gas-phase dissociative electron attachment e⁻ + Zr(MeCp)Me(OMe) → Zr(MeCp)Me⁻ + OCH3 / ωB97M-V//ωB97X-D3(BJ) (remark: not checked against measurements; a ground state's spin is unsure) / thermochemical threshold energy at 0 K 4.79 eV
RuAl(110) slab, initially bare, with O surface coverage of 1.0 atoms per square nanometre, reaction O(g) → O(surface), 1.00 nm² slab cell / r²SCAN+rVV10 (remark: this method missed its lab check; r2SCAN+rVV10's magnetism here may be an artefact) / mean reaction energy (from zero up to this coverage) -6.10 eV